Calculated properties

| Compound | Symmetry | Case | Method | Result |
|---|---|---|---|---|
| BaNb3O6 | Cm | neutral O vacancy, 30-atom cell | GGA-PBE | electronic DOS in a window of about ±0.4 eV centered on the Fermi energy 0.448 states/eV per atom |
| FeCo | R3̄m | neutral Fe-on-Co antisite defect (Fe_Co), cell size N_atoms = 32 | GGA-PBEsol | electronic DOS in a window of about ±0.4 eV centered on the Fermi energy 1.324 states/eV per atom; spin polarization near E_F -30.62 %; net magnetic moment of the simulation cell (spin only) 64.06 μB; maximum local spin moment 2.442 μB |